| Crystal | Case | Method | Remark | O 1s binding energy relative to the average for oxygen in the defect-free film [eV] |
|---|---|---|---|---|
| non-crystalline InGaZnO4 formed by cooling at 270 kelvin per picosecond | O atom (neighbours Ga at 1.84 Å (which has 4 O), Zn at 1.97 Å (4 O), In at 2.08 Å (3 O); 2.93 Å from the defect) at an O vacancy holding one H (charge -1; as H on metal; the missing O was bonded to 1 In and 3 Zn; nearest metals In at 1.6 Å, In at 1.8 Å, Zn at 2.0 Å, Zn at 3.6 Å and In at 3.9 Å) | HSE06 ΔSCF on r²SCAN geometries | not checked against measurements; a learned potential made the glass; metals trap two of the electrons, and in HSE06 such forms are almost never as stable as charge +1; includes a lasting rearrangement of the glass; without the cell's charged background, about 0.2 eV higher per unit of positive charge | 0.64 |